{"compound": "Ta2C", "space_group": "P-3m1", "system": "interstitial B, most stable site, B next to 6 Ta and 2 C, B taken from B2H6 with release of H2", "method": "r2SCAN", "remark": "not checked against measurements", "solution energy without ZPE correction [eV]": 0.42, "heat of solution with zero-point correction [eV]": 0.10}
{"compound": "clean (110) facet of NiAl", "system": "ordered monolayer of the thiol C8H18S (R-SH → RS* + ½ H2, R = octyl)", "method": "rev-vdW-DF2", "remark": "not checked against measurements; a small difference, which magnifies errors", "differential reaction energy per molecule from 3.46 to 4.33 molecules/nm² (negative = favorable) [eV]": -1.6}
{"compound": "AlTa2C", "space_group": "P6_3/mmc", "system": "F interstitial, under 1 bar each of HF and H2, if no compound forms", "method": "r2SCAN", "remark": "not checked against measurements", "base-10 logarithm of the solid solubility of fluorine at 100 °C in atoms per matrix atom": -10.0, "base-10 logarithm of the solid solubility of fluorine at 400 °C in atoms per matrix atom": -7.6, "base-10 logarithm of the solid solubility of fluorine at 800 °C in atoms per matrix atom": -6.5}
{"compound": "one Zr atom on free-standing monolayer 1H-MoSe2 with one Mo vacancy", "method": "rev-vdW-DF2 on r2SCAN+rVV10 geometries", "remark": "the same calculation in r2SCAN+rVV10 missed its lab check", "binding strength at the deepest site, measured from the isolated atom (positive if bound) [eV]": 12.69, "energy at the top of the pass-through barrier, relative to the atom far from the sheet [eV]": -6.45, "energy at the most stable site relative to an adatom on the pristine sheet [eV]": -10.12, "relative energy of the pass-through transition state (zero: adatom on pristine sheet) [eV]": -3.87}
{"compound": "amorphous Ga2O3 (a-Ga2O3)", "system": "Ga atom (with a share of the trapped electrons; neighbours O at 1.87, 1.94 and 1.98 Å; nearest metal Ga at 2.43 Å; 1.41 Å from the defect) at an O vacancy (charge 0; the missing O was bonded to 3 Ga; nearest metals Ga at 1.4 Å, Ga at 1.6 Å, Ga at 2.3 Å, Ga at 3.1 Å and Ga at 3.6 Å)", "method": "r2SCAN", "remark": "such values missed their lab check; a learned potential made the glass; the sign means little, as η is near 1", "⁷¹Ga C_Q [MHz]": 18.1, "EFG asymmetry parameter η": 0.93}
{"compound": "*SiCl4 → *SiCl3 + *Cl over Mo(111)", "method": "optB88-vdW//rev-vdW-DF2", "remark": "the same calculation in rev-vdW-DF2 missed its lab check; it probably has a faster way to split; no saddle, as the path falls straight to the products; a reactant or product has no intact minimum; further bonds break past the saddle", "E_max of the proposed path vs. gas-phase reactant [eV]": -1.16}
{"compound": "clean Pt(111)", "system": "reaction Pt(MeCp)Me3 → C9H15Pt* + H* (dissociative adsorption), 1.07 nm² cell", "method": "r2SCAN+rVV10", "remark": "its electronic state is in doubt", "transition-state Bader charge of the reacting C atom [e]": -0.09, "transition-state Bader charge of the reacting H atom [e]": 0.09}
{"compound": "rhombohedral BTO", "system": "P interstitial", "method": "HSE06", "remark": "a lower state may be missing; this method missed its lab check", "highest thermodynamically stable charge state [e]": 5, "minimum stable charge state [e]": -1}
{"compound": "hexagonal gallium(III) nitride", "system": "Mg interstitial, charge +2", "method": "r2SCAN + T-matrix", "remark": "not checked against measurements; the defect's scattering is probably a little low; a charged defect's resonance can depend on the cell's size", "first (lowest) phonon-scattering resonance frequency, from phase shifts, whether sharp or broad [THz]": 4.0}
{"compound": "initially bare Ru(10-10), after adsorbing 13.1 S per nm²", "system": "reaction 1/2 S2(g) → S(surface), 0.92 nm² cell", "method": "r2SCAN+rVV10", "remark": "this method missed its lab check; a rebuilt layer, which a real surface needn't reach; r2SCAN+rVV10's magnetism here may be an artefact", "average ΔE of reaction over the coverage range from zero to the present coverage [eV]": -2.48, "mean reaction energy between 8.7 nm⁻² and this coverage [eV]": -0.56}
{"compound": "α-germanium", "system": "substitutional W impurity, net spin 2 μB at charge 0 and 1 μB at charge -1", "method": "HISS", "remark": "the spin is unsure", "offset ΔQ of the potential energy curve minima for charge states 0 and -1 [amu^½ Å]": 1.05, "peak atomic displacement for the 0/-1 charge-state pair [Å]": 0.04}
{"compound": "clean Cu(111)", "system": "C atom (bonded to 4 C) of intact adsorbed dicobalt hexacarbonyl tert-butylacetylene, coverage 0.67 per nm²", "method": "RPBE ΔSCF on r2SCAN+rVV10 geometries", "remark": "its lab check passed, but had no case like this; partly dissociated, with a bond stretched by over 18%", "binding energy of the C 1s photoemission line (zero at the Fermi level, calibrated using one measured line) [eV]": 284.68}
{"compound": "galena (lead(II) sulfide)", "system": "Mn interstitial", "method": "HSE06", "remark": "this charge state isn't settled", "d_min(Mn–S), q = +2 [Å]": 2.44}
{"compound": "monoclinic zirconium dioxide", "system": "O-site Te, charge -1, spin 1/2, on the O site with 3 Zr at a mean 2.09 Å, about C1 symmetry, nucleus: Te with 4 Zr at 2.60 to 2.93 Å and 5 O at 2.71 to 2.99 Å, part of the defect, 2.6 Å from the atom with the most spin", "method": "DD-PBE0 on HSE06 geometries", "atomic spin population (Voronoi partitioning) [electrons]": 0.009}
{"compound": "wurtzite zinc(II) oxide", "system": "O-site Te, net spin 0 μB at charge +4 and 1 μB at charge +3, in a metastable form at charge +3", "method": "r2SCAN", "remark": "the same atoms are lower as another defect; one charge is never the lowest (negative U); an unsure charge correction; one charge would lose its carrier to a band; from an extrapolated curve; such values missed their lab check", "relaxation energy in charge state +4, from the equilibrium geometry of charge state +3 [eV]": 1.31}
{"compound": "Si monovacancy near the interface between Al2O3 and Si(001)", "system": "0.4 Å into the Si from interface 2, the lower (001) face of Si against Al2O3, at a site bonded to 2 O + 2 Si", "method": "HSE06", "remark": "one site in one model; includes a wider rearrangement of the stack; not converged with the cell's size; this method missed its lab check", "(0/-1) charge transition level above the Si VBM [eV]": 0.56, "thermodynamic transition level (0/-1), energy below the conduction band minimum of Si [eV]": 0.57, "(0/-1) charge transition level above the VBM of amorphous Al2O3 [eV]": 3.99, "(0/-1) charge transition level below the CBM of amorphous Al2O3 [eV]": 1.45, "(-1/-2) charge transition level above the Si VBM [eV]": 0.89, "thermodynamic transition level (-1/-2), energy below the conduction band minimum of Si [eV]": 0.24}
{"compound": "H2S-covered zinc-blende ZnS(110) (one molecule per topmost Zn, degree of dissociation into SH and H equal to 1/3)", "system": "band of the wag of SH2 bonded to Zn (mixed with the rock of SH2 bonded to Zn; the higher in wavenumber of 2 such; one mode per cell) at the reacting site after the step S-H* + HfCl4 → S-HfCl3* + HCl, 1.2 nm² cell", "method": "r2SCAN+rVV10", "remark": "the product may have lower forms", "harmonic frequency [cm^-1]": 543, "harmonic wavenumber after deuteration (H → D) [cm^-1]": 392}
{"compound": "clean anatase TiO2(101) surface", "system": "ordered monolayer of the carboxylic acid C12H22O2 (R-COOH → RCOO* + H*, R = undec-10-enyl, H* on a surface anion), 2.58 molecules per nm², 1 per cell", "method": "BEEF-vdW on rev-vdW-DF2 geometries", "remark": "not checked against measurements", "monolayer formation energy per molecule from the uncoated substrate and the vapor (negative values favorable) [eV]": -1.52}
{"compound": "Q³ α-cristobalite SiO2(101) surface (4.9 SiOH nm⁻²)", "system": "band of the rock of CH3 bonded to N (the 3rd highest in wavenumber of 3 such; 2 modes per cell) at the reacting site after the step O-H* + Mo(NtBu)2(NMe2)2 → O-Mo(NtBu)2(NMe2)* + HNMe2, 1.6 nm² cell", "method": "r2SCAN+rVV10", "remark": "the product may have lower forms", "contribution of the assigned motion to the band [%]": 64}
{"compound": "gas-phase dissociative ionization e⁻ + Cu(MeCp)2 → Cu(MeCp)⁺ + MeCp + 2 e⁻", "method": "B2GP-PLYP-D3(BJ)//ωB97X-D3(BJ)", "remark": "not checked against measurements", "thermodynamic threshold energy at 0 K [eV]": 8.99}
{"compound": "RhF6* scission to RhF5* + F* on Si-terminated RhSi (011) (MnP structure type, axis convention b < a < c) precovered by 7.6 Cl nm⁻²", "system": "1.58 nm² cell", "method": "harmonic transition-state theory on r2SCAN+rVV10//rev-vdW-DF2", "remark": "the same calculation in rev-vdW-DF2 missed its lab check on clean surfaces' barriers; the layer rearranges into a higher form than its reference, and a lower one may exist; any barrier to entering the layer is left out; may be too fast, as any rise to the separated fragments isn't counted", "log10 γ (reaction probability per gas-phase collision with the surface, no blocking by the layer, 300 °C)": 0.0}
{"compound": "3C-SiC", "space_group": "F-43m", "system": "W on Si's site, 3C polytype, charge 0, spin 1, about Td symmetry, nucleus: Si with 4 C at 1.89 Å, 4.36 Å from the atom with the most spin, mean of 6 alike", "method": "HSE06", "remark": "the isotropic part lacks core polarization", "isotropic hyperfine interaction with the ²⁹Si nucleus [MHz]": -1.07, "²⁹Si dipolar hyperfine coupling T (A∥ = a_iso + 2T) [MHz]": -0.17}
{"compound": "amorphous Al2O3 film surface carrying 7.2 fluorine atoms per nm²", "system": "ligand transfer F* + Ga(CH3)3 → CH3* + GaF(CH3)2, which hands CH3 to a top Al atom (originally bonded to 2 O and 2 F), 1.11 nm² cell", "method": "transition-state theory on HSE06-D3(BJ)//r2SCAN+rVV10", "remark": "r2SCAN+rVV10 missed its lab check on barriers; a higher saddle may lie on the way; one patch of a glass that a learned potential made; the products lie above the transition state; the saddle may be that of another motion; the surface is metastable, as it has a lower form", "log10 of the pseudo-first-order rate constant in s⁻¹ per free site, from the gas at 1 Torr and 250 °C": 3.9, "log10 of the pseudo-first-order rate constant in s⁻¹ per free site, from the gas at 1 Torr and 350 °C": 3.2, "log10 of the rate coefficient in s⁻¹ for crossing the activation barrier from the adsorbed state, 150 °C": 10.6, "log10 of the rate coefficient in s⁻¹ for crossing the activation barrier from the adsorbed state, 250 °C": 11.0, "log10 of the rate coefficient in s⁻¹ for crossing the activation barrier from the adsorbed state, 350 °C": 11.3}
{"compound": "splitting of Ni(C2H4)Cl* into NiCl* and C2H4* on the Ni2Al3(10-11) surface with aluminum as the outermost layer", "method": "optB88-vdW//rev-vdW-DF2", "remark": "this method puts whole depositions too far uphill; a bond is so stretched that an adsorbate may be little more than its pieces", "reaction energy at infinite separation of the adsorbed species [eV]": -0.49}